LAK + Landauer transport run on metal-to-metal interface of bcc Mo(110) with an interfacial N dose of 12.5 × 10¹⁴ at/cm², stacking from bottom to top, close-packed rows parallel (remark: the same calculation in r2SCAN missed its lab check on sharp joins of pure metals; an idealized interface) finished: AR = 1.35 fΩ m², average electron reflection coefficient = 60.1 %, conductance per area from the Landauer formula = 0.4452 ×10¹⁵ S/m²